DFT results

* gallium nitride, complex formed by Ga-site Mn and Ga-site Al, charge +1, spin 3/2, about C1 symmetry, nucleus: Ga with 4 N at 1.93 to 2.00 Å, 3.19 Å from the atom with the most spin: PBEsol on HSE06 geometries quadrupole coupling eQVzz/h of ⁶⁹Ga 15.7 MHz, net spin on the atom (in its Voronoi cell) 0.013 electrons
* β-Ga2O3 [C2/m], Pd on Ga's site, charge -1, spin 1, on the Ga site with 6 O at a mean 2.00 Å, about Cs symmetry, nucleus: Ga with 4 O at 1.84 Å, 3.29 Å from the atom with the most spin: HSE06 (remark: the sign means little, as η is near 1) quadrupole coupling eQVzz/h of ⁶⁹Ga -21.2 MHz, field-gradient asymmetry η 0.96